First-principles data

Crystal; Symmetry; Case; Theory; Remark; Result
non-crystalline In–Ga–Zn oxide with [In]:[Ga]:[Zn] = 1:1:2; -; "O atom (bonded to 1 Ga and 2 Zn; 2.71 Å from the defect) at an O vacancy with one H 3.1 Å away (charge -1; as H on metal; the missing O was bonded to 1 In, 1 Ga and 2 Zn; the metals nearest to the vacant site are In at 1.7 Å, In at 2.1 Å, Zn at 2.2 Å, Ga at 2.7 Å and Zn at 3.2 Å)"; r2SCAN; "such values missed their lab check; a learned potential made the glass; metals trap two of the electrons, and in HSE06 such forms are almost never as stable as charge +1; includes a lasting rearrangement of the glass"; "quadrupole coupling C_Q of ¹⁷O 5.33 MHz; field-gradient asymmetry η 0.41"
precursor complex in the gas-phase ligand metathesis of CuI with SiH(CH₃)₃ giving CuH and SiI(CH₃)₃; -; spin-zero state; ωB97X-D3(BJ); -; "entropy at 298 K and 1 bar relative to the separated reactants -132.7 J/(mol K); Cu-Si distance (additional bond between the two reactants) 2.51 Å; Cu-Si Mayer bond order (additional bond between the two reactants) 0.38; total Hirshfeld charge on the first reactant's atoms -0.14 e"
aqueous species Hf(C₇H₄O₃)(H₂O)₆²⁺; -; "square antiprismatic, singlet, ligand bound by 1 carboxyl O and 1 phenolic O; ligand, in any protonation state: salicylate"; B3LYP-D4/C-PCM with 12 explicit outer waters; -; "mean bond length from Hf to the ligand's phenolic O 2.084 Å; mean bond length from Hf to the ligand's carboxyl O 2.148 Å; mean bond length from Hf to water 2.268 Å; number of hydrogen bonds donated to the outer waters 12; number of hydrogen bonds accepted from the outer waters 3"
bixbyite In2O3; Ia-3; As on O's site, charge +3, As relaxed off the site, like an interstitial beside a vacancy, no free-carrier scattering, 1e20 defects/cm³, 300 K, relaxation-time approximation; HSE06 (partly with r2SCAN force constants) + T-matrix and Boltzmann transport; "the same calculation in r2SCAN missed its lab check on dopants that give free carriers; the defect's scattering is probably a little low"; "phonon frequency (below which 50% of the heat is carried) 1.2 THz; phonon mean free path (below which 50% of the heat is carried) 140 nm"
F⁻ cleavage of the Si-O bond in Si(C₂H₅)(CH₃)₂-OSiH₃ in aqueous solution, a cluster representing a silylated oxide or low-k film; -; 3 additional explicit water molecules, 1 M etchant, direct pathway without an adduct, not the lowest path found; LC-ωPBE-D3(BJ)/SMD//B3LYP-D4; this method missed its lab check; Gibbs energy barrier at 25 °C (largest rise from the reactants or any minimum reached first) 102.9 kJ/mol
Mg_3 cluster on H-terminated 4H-SiC(0001) (one H per top-layer Si atom); -; no chemical reaction with the support; r2SCAN+rVV10; this method missed its lab check; energy of the heaped or upright form less the flat-lying form 0.18 eV
α-cristobalite SiO₂(101) surface with 4.9 single silanol groups per nm²; -; "band of the bend of OH bonded to Ru (mixed with the torsion of OH bonded to Si; one mode per cell) at the reacting site after the step O-Ru(C5H5)(CO)2* + H2O → O-Ru(OH)(CO)2* + CpH (earlier: RuCpEt(CO)2 binds at O-H and loses Et as C2H6), in-plane cell area of 1.6 nm²"; rev-vdW-DF2; "not checked against measurements; the product may have lower forms"; infrared intensity (per cell, field normal to the surface) 6.3 km/mol
interstitial oxygen near the interface between amorphous Al₂O₃ and the underlying amorphous In₃GaZn₂O₈; -; depth of 1.5 Å in amorphous Al₂O₃ from interface 2, 2 O neighbor(s) in charge state +2, 2 Al and 1 Ga neighbor(s) in charge state -2; HSE06; "one site in one model; not converged with the cell's size; its depth differs with its charge; this method missed its lab check"; effective correlation energy U (charge +1) 0.45 eV
dimerized silicon (100)-(2×1) with one Si–H bond per dimer atom; -; reaction Si-H* + LaCp3 → Si-La(C5H5)2* + CpH (ligand exchange on a hydrogen-ended surface), in-plane supercell area of 1.18 nm²; HSE06-D3(BJ)//r2SCAN+rVV10; not checked against measurements; "activation barrier (from the adsorbed state) 1.10 eV; transition-state energy (relative to the separated reactants) 0.16 eV; reverse barrier (from the adsorbed products) 0.08 eV; overall barrier (largest rise from any state to a later one, desorption included) 1.69 eV"
titanium(III) nitride (TiN); #225; free-standing (100) nanofilm (thickness 1.06 nm), slab of 5 atomic layers, ordered F adlayer (5.6 atoms/nm²) on the top surface; RPBE on rescaled r2SCAN geometries; this method missed its lab check on elements' work functions; work function (mean of the top and bottom faces) 4.08 eV
gallium zinc oxide (amorphous, 1 Ga per 2 Zn); -; "Zn atom (bonded to 4 O; 2.52 Å from the defect) at an O vacancy holding two H (charge +2; as one H on metal and a hydroxyl; the missing O was bonded to 1 Ga and 3 Zn; nearest metals Ga at 1.7 Å, Zn at 2.1 Å, Zn at 2.3 Å, Zn at 2.9 Å and Ga at 3.4 Å)"; HSE06 on r2SCAN geometries; "such values missed their lab check; a learned potential made the glass"; quadrupole coupling C_Q of ⁶⁷Zn 18.3 MHz
Ce-doped InGaZnO₄ (R3m, 11.1% of Zn sites substituted, 1.4×10²¹ cm⁻³); -; crystal with separate Ga and Zn layers, neutral dopants in a periodic supercell, undoped r2SCAN lattice parameters, without SOC; TASK on r2SCAN geometries; "not checked against measurements; the Fermi level is uncertain"; Fermi level above the conduction band edge 1.213 eV
defect complex of an oxygen vacancy and an added selenium atom near the a-SiO₂/a-InGaZnO₄ heterointerface; -; 1.3 Å into the a-InGaZnO₄ from interface 1; HSE06; one site in one model; "net spin moment (charge state +2) 0.00 μB; length of the Se atom's shortest bond, to O (charge state +2) 1.873 Å; intrinsic atomic orbital (IAO) charge of the Se atom (charge state +2) 0.19 e"
amorphous In-Ga-Zn oxide (In:Ga:Zn = 2:1:2); -; "O atom (bonded to 2 Ga and 1 Zn; 2.60 Å from the defect) at interstitial H (charge -1; as H on metal; nearest metals Ga at 1.7 Å, In at 1.8 Å, Zn at 3.0 Å, In at 3.0 Å and Zn at 3.1 Å)"; HSE06 on r2SCAN geometries; "such values missed their lab check; a learned potential made the glass; usually not the lowest form at this charge; includes a lasting rearrangement of the glass"; quadrupole coupling C_Q of ¹⁷O 4.52 MHz
non-crystalline SiO₂ with 1 mol of OH per 6 mol of Si (simulation cell Si₃₆O₇₅H₆); -; reaction Si-OH + CH3OH → Si-OCH3 + H2O of one molecule with one Si-OH bond, attack on the Si of one SiO4 unit, at a 1.62 Å bond selected for a low-lying product, leaving O attached to 1 H and 1 Si at an angle of 115°; r2SCAN+rVV10; "not checked against measurements; the glass is a bond-switching model"; energy of the molecule beside the bond before it reacts (relative to the free gas and the empty glass) -0.76 eV
abstraction reaction Pt(CH₃)₂(CO)₂ + Cl → Pt(CH₂)(CH₃)(CO)₂ + HCl in the gas phase; -; -; ωB97M-V//ωB97X-D3(BJ); this method missed its lab check on transition metals' reaction enthalpies; "reaction enthalpy at 298 K -22.5 kJ/mol; Gibbs energy of reaction at 100 °C and 1 bar -30.5 kJ/mol; Gibbs energy of reaction at 200 °C and 1 bar -33.2 kJ/mol; Gibbs energy of reaction at 300 °C and 1 bar -36.0 kJ/mol; Gibbs energy of reaction at 400 °C and 1 bar -38.8 kJ/mol"
titanium(IV) carbide (TiC); #225; O bound to the C vacancy; PBEsol on rescaled r2SCAN geometries; not checked against measurements; "log10 of the vacancies per host atom needed to trap half of the O (100 °C) -50.4; log10 of the vacancies per host atom needed to trap half of the O (400 °C) -27.7; log10 of the vacancies per host atom needed to trap half of the O (800 °C) -17.1"
α-aluminum(III) oxide; -; Ge–vacancy defect pair (Ge_{Al}–V_{O}), overall spin moment 0 μB when the defect charge is +3, 1 μB when it is +2, metastable arrangement when it is +3; HISS; "one charge is never the lowest (negative U); the pair isn't bound at some charges"; "mass-weighted displacement ΔQ between the charge states (+3/+2) 2.85 amu^½ Å; largest displacement of an atom between the charge states (+3/+2) 0.28 Å"
platinum (Pt); #225; under [100] uniaxial tensile stress; RPBE; "not checked against measurements; sensitive to the electronic smearing; in r2SCAN an instability sets in before the peak"; engineering tensile strain at the peak stress 30 %
aqueous-phase reaction of HF with the cyclic silicon nitride cluster SiF₂NH(SiH₂NH) that breaks the Si–N bond of SiF₂-NH; -; with 3 extra explicit water molecules and 1 M etchant, via an associative route; ωB97M-V/C-PCM//B3LYP-D4; this method missed its lab check; "Gibbs energy of the reactant complex relative to the separated reactants (25 °C) 34.2 kJ/mol; Gibbs energy of the first transition state relative to the separated reactants (Si-F forms and H transfer, 25 °C) 37.2 kJ/mol; Gibbs energy of the first intermediate relative to the separated reactants (adduct, 25 °C) 30.0 kJ/mol; Gibbs energy of the second intermediate relative to the separated reactants (adduct, 25 °C) -73.3 kJ/mol; Gibbs energy of the product complex relative to the separated reactants (25 °C) -134.8 kJ/mol"
OOH* on O-precovered Ru(0001), 11.8 O nm⁻²; -; in-plane cell area 1.02 nm²; rev-vdW-DF2; "this method missed its lab check on clean surfaces; an adsorbed state may be short-lived; a bond is so stretched that an adsorbate may be little more than its pieces; includes a transfer of charge that depends on the cell, and is probably overstated"; change in adsorption energy from the clean surface (positive if weaker) 0.77 eV
niobium trialuminide (NbAl₃); #139; D022 structure, uniaxial tension along [001] at a constant hydrostatic tension of 2 GPa, all other stress components relaxed, stress and strain measured from the hydrostatic state; r2SCAN; past the first instability in r2SCAN; "lowest phonon frequency (over a small supercell's wavevectors without the translations, negative if imaginary, at 17.5% tensile strain) -1.68 THz; lowest phonon frequency (over a small supercell's wavevectors without the translations, negative if imaginary, at 20% tensile strain) -2.70 THz"
(001)-(2×1) surface of Si₀.₂₅Ge₀.₇₅ strained to silicon (−3.0%), hydrogen-terminated away from the reaction site; -; reaction B2H6(g) → BH3* + BH3(g) (dissociative adsorption) at the two atoms of one dimer (bare Si and bare Si), A = 2.36 nm² per surface cell; r2SCAN+rVV10; one random arrangement of the alloy; "zero-point correction to the adsorption energy before reaction 0.03 eV; zero-point correction to the reaction energy (from the separated reactants to the separated products) -0.19 eV"
HCO* → CO* + H* on D0₂₃-ZrAl₃(110), Al-terminated; -; -; RPBE//rev-vdW-DF2; not checked against measurements; reaction energy (each species adsorbed separately) 0.01 eV